Simulation summary

* monoclinic In2Ge2O7, Ru-for-In substitution, 1 of 6 replaced: DFT (LDA) net spin moment of the cell 1.074 μB, largest spin moment on one atom 0.815 μB
* NbRhCuIn (110) surface (#216), 6.7-Å-thick slab: HISS theoretical band gap 0.00 eV